At the r2SCAN+rVV10 level, a neutral vacancy on the Al sublattice in AlHf₂Ni₉ (space group P4/mmm, #123) (48-atom cell) shows a density of states within about 0.4 eV of the Fermi level of 0.563 states/eV per atom, a spin polarisation near the Fermi level of -37.71 %, a net spin moment of the cell of 4.47 μB and a largest spin moment on one atom of 0.481 μB. According to TM, Si substituting for Pt in Pt (space group Fm-3m) (1 in 27) has a density of states within about 0.4 eV of the Fermi level of 1.327 states/eV per atom. At the GGA-PBEsol level, Sr5IrSnN2 (space group P4/mmm) (remark: not the ground state) shows a density of states within about 0.4 eV of the Fermi level of 0.622 states/eV per atom, a spin polarisation near the Fermi level of -2.04 % and a largest spin moment on one atom of 0.618 μB. According to r²SCAN, a neutral Al vacancy (site 3 of 3) in CuAl5 (space group P-6m2) (24-atom cell) has a density of states within about 0.4 eV of the Fermi level of 0.384 states/eV per atom. According to vdW-DF3-opt2, a neutral vacancy on the Ta sublattice (next to 1 Ta, 3 Ti and 12 V) in Ta₃TiV₈ (space group P3m1, #156) (36-atom cell) has a density of states within about 0.4 eV of the Fermi level of 1.238 states/eV per atom. At the GGA-PBEsol level, Ag₃AuSb₄Te₄ (space group Cm, #8) shows a density of states within about 0.4 eV of the Fermi level of 0.311 states/eV per atom, a highest zone-centre vibration of the computed cell of 189.3 cm⁻¹ and an energy of mixing from AgSbTe and AuSbTe in the C2/m structure of 4.332 meV/atom. According to MS-B86bl, iron monostannide (FeSn) (space group Cmmm, #65) has a density of states within about 0.4 eV of the Fermi level of 0.626 states/eV per atom, a spin polarisation near the Fermi level of -13.02 % and a largest spin moment on one atom of 2.093 μB. Measurements on FeSn (hexagonal, P6/mmm) find an ordered moment of 1.5 μB (for Fe, neutron diffraction). According to HSE, a Pd-for-Ir substitution in D019 Ir₃Mo (1 in 18) has a density of states within about 0.4 eV of the Fermi level of 0.492 states/eV per atom. According to r²SCAN, Mg₉Sr₃Zn₂ (space group Immm, #71) has a density of states within about 0.4 eV of the Fermi level of 0.540 states/eV per atom. At the GGA-PBEsol level, Sc5Rh2Au (space group Fmmm) shows a density of states within about 0.4 eV of the Fermi level of 0.943 states/eV per atom. At the r2SCAN+D3(BJ) level, NbCoTe2 (space group Cmce) shows a density of states within about 0.4 eV of the Fermi level of 0.816 states/eV per atom. According to r²SCAN, NpTe (space group Pm-3m) has a density of states within about 0.4 eV of the Fermi level of 1.165 states/eV per atom, a spin polarisation near the Fermi level of 89.64 % and a largest spin moment on one atom of 4.412 μB.